Calculated properties

Calculations on the ligand transfer F* + SiHCl(CH3)2 → H* + SiFCl(CH3)2, which hands H to a top Ga atom (originally bonded to 3 F and 2 O) on fluorinated β-Ga2O3(010), θ(F) = 11.6 nm⁻² (1.37 nm² supercell) with r2SCAN+rVV10 (remark: the surface is metastable, as it has a lower form) yield a d(H–Ga) of the new bond in the product of 1.52 Å.